Calculated properties

PbSiGe6 in I-4 by DFT (PBEsol) => DOS within ~0.4 eV of E_F 0.070 states/eV per atom, alloy formation enthalpy from the I-42d parent compounds SiGe3 and PbGe3 23.35 meV per atom
Sc3GeN2 in P63/mmc, neutral Sc vacancy (3-fold site), 36-atom cell, from the pure elements by DFT (PBEsol) => defect formation enthalpy ΔH_f 4.41 eV
HfCu4Zn4(100) slab in I4/mmm, film 12.6 angstroms in thickness by vdW-DF2 => WF 5.01 eV
Ba2Cu4Zn5(100) slab in C2/m, film 5.1 angstroms in thickness by DFT (r2SCAN) => DOS within ~0.2 eV of E_F 0.574 states/eV per atom
L12 titanium trialuminide, W incorporated on the Ti sublattice (W_Ti), 12.5% W doping by hybrid DFT (HSE06) => DOS within ~0.4 eV of E_F 0.464 states/eV per atom
Y6NiPt3Ag6 in P-6 by SevenNet-0 (machine-learned potential) => transverse elastic wave velocity in the polycrystal 1.577 km/s, Debye temperature Θ_D from the average sound velocity 189.1 K
Ta2AsP in Cm by PET-MAD-S 1.6 (machine-learned potential) => formation energy from the elements -0.82 eV per atom
PtAg5 in P4/mmm, (110) surface, 6.0 Å film by DFT (PBEsol) (remark: doubtful) => DOS within ~0.2 eV of E_F 0.415 states/eV per atom
Ca4GeSe5 in I4 by DFT (r2SCAN) => formation energy from the elements -1.87 eV per atom
Ta4BiS7 in R-3m, long dopant–dopant distance by HSE06+D3(BJ) => DOS within ~0.4 eV of E_F 0.423 states/eV per atom
Mg2FeO4 in I4_1/amd, neutral Fe vacancy (V_Fe), 28-atom simulation cell by DFT (LDA) => DOS within ~0.4 eV of E_F 0.368 states/eV per atom, spin polarisation near the Fermi level 50.47 %, net spin magnetic moment per cell 7.985 μB, maximum spin magnetic moment on a single atom 3.229 μB
Ag2SbTe2Se in Cmc21, (010) surface, 10.8 Å film by DFT (PBEsol) => surface energy 0.10 J m-2
La2Ni4AgP3 in P-4m2, neutral antisite Ag on the Ni sublattice (Ag_Ni) (site 3 of 3), supercell size: 30 atoms, reference: pure elements by BEEF-vdW (remark: doubtful: it includes the strain energy of another functional's geometry) => defect formation enthalpy ΔH_f 1.75 eV
CoAgCu(001) slab in C2/m, film 13.5 angstroms in thickness by DFT (PBEsol) => net magnetization 0.56 μB/atom
Cd3ZnSTeSe2 in Amm2 by DFT (PBEsol) => mean separation ⟨d⟩ between selenium and its 4 closest neighbors 2.604 Å
MgTiCu4 in F-43m, neutral Ti vacancy (V_Ti), 24-atom simulation cell by rev-vdW-DF2 => DOS within ~0.4 eV of E_F 0.671 states/eV per atom